- La8NiAl2 (C2/m): r2SCAN interband contribution to ε$_{2}$ at 0.5 eV 79, interband contribution to ε$_{2}$ at 0.75 eV 58, interband contribution to ε$_{2}$ at 1 eV 46, interband contribution to ε$_{2}$ at 1.25 eV 38, interband contribution to ε$_{2}$ at 1.5 eV 34, interband contribution to ε$_{2}$ at 2 eV 26
- filled skutterudite Fe4SmP12: r2SCAN interband contribution to ε$_{2}$ at 0.5 eV 16, interband contribution to ε$_{2}$ at 0.75 eV 5.0, interband contribution to ε$_{2}$ at 1 eV 3.8, interband contribution to ε$_{2}$ at 1.25 eV 1.5, interband contribution to ε$_{2}$ at 1.5 eV 3.0, interband contribution to ε$_{2}$ at 2 eV 15
- Ca7In10 (R-3m): r2SCAN interband contribution to ε$_{2}$ at 0.5 eV 68, interband contribution to ε$_{2}$ at 0.75 eV 52, interband contribution to ε$_{2}$ at 1 eV 41, interband contribution to ε$_{2}$ at 1.25 eV 33, interband contribution to ε$_{2}$ at 1.5 eV 27, interband contribution to ε$_{2}$ at 2 eV 22
- Co1 Ni1 Te4 (No. 12): r²SCAN+rVV10 interband contribution to ε$_{2}$ at 0.5 eV 34, interband contribution to ε$_{2}$ at 0.75 eV 33, interband contribution to ε$_{2}$ at 1 eV 28, interband contribution to ε$_{2}$ at 1.25 eV 28, interband contribution to ε$_{2}$ at 1.5 eV 28, interband contribution to ε$_{2}$ at 2 eV 21